{"compound": "single Br atom adsorbed on a suspended 2H-WS2 monolayer", "method": "r²SCAN+rVV10", "remark": "not checked against measurements", "uncharged defect formation energy with solid bromine as the reservoir [eV]": 0.79}
{"compound": "substitutional defect I_Se in an unsupported 2H-WSe2 sheet one monolayer thick", "method": "rev-vdW-DF2", "remark": "not checked against measurements", "formation enthalpy of the neutral defect relative to solid I and solid Se [eV]": 2.36}
{"compound": "H-adatom-decorated Ta_Mo in isolated 1L 2H-MoS2", "method": "r²SCAN+rVV10", "remark": "the same atoms are lower as another defect; a lower bound, as the guest's own compounds aren't counted; not checked against measurements", "neutral defect formation energy under Mo-rich conditions (Ta referenced to bcc Ta, H to H2 gas) [eV]": -0.23, "neutral defect formation energy under S-rich conditions (Ta referenced to bcc Ta, H to H2 gas) [eV]": -3.00}